First-principles data

## Co_Ni at the Σ5 (310)[001] STGB of CsCl-type NiAl, 0.78 nm² per solute atom
r²SCAN results
remark: not checked against measurements
lowest segregation energy, referenced to a substitutional site in bulk NiAl (negative values favour segregation): -0.02 eV